compound; symmetry; theory; result
VWIrPt; Pmmm; HSE12; "density of states within about 0.2 eV of the Fermi level 0.317 states/eV per atom; mean Fermi velocity 8.226 10⁵ m/s"
Ti₃Ni; Pm-3n; HSE06; lowest optical phonon at the zone centre (negative if imaginary) 74.46 cm⁻¹